Computed values

With PBEsol, we obtain for the sodium manganese hydride Na₃MnH₆ in R3̄, rhombohedral a maximum local spin moment of 1.675 μ_B.
With HSE12, we obtain for NiAl$_2$S$_4$ in C2/m (keeping the NiGa$_2$S$_4$ lattice) a maximum local spin moment of 1.590 μ_B.
With PBEsol, we obtain for Cs$_2$KMoI$_6$ in Fm$\bar{3}$m a maximum local spin moment of 2.335 μ_B.
Calculations on Ba$_2$CrSbO$_6$ in C2/m (keeping the Sr$_2$CrSbO$_6$ lattice) with r2SCAN yield a maximum local spin moment of 2.510 μ_B.
Calculations on potassium hexafluororuthenate(V) in R$\bar{3}$ with MS2 yield a maximum local spin moment of 2.143 μ_B.
With r2SCAN, we obtain for PdNiF$_6$ in R$\bar{3}$ (sheared by +1.5% between the [0001] and [11$\bar{2}$0] axes) a maximum local spin moment of 1.702 μ_B, a strain energy of 0.488 meV atom⁻¹ and a shearing stress of 0.896 GPa.
Experimentally, FeTaO4 (P42/mnm) has an ordered moment of 2.96 μB (for Fe, 77 K). With SOGGA11-X, we obtain for iron orthotantalate in F222 a maximum local spin moment of 4.263 μ_B.
Calculations on BeHgMnSe$_3$ in Imm2 (keeping the BeHgCdSe$_3$ lattice) with HSE06 yield a maximum local spin moment of 4.573 μ_B.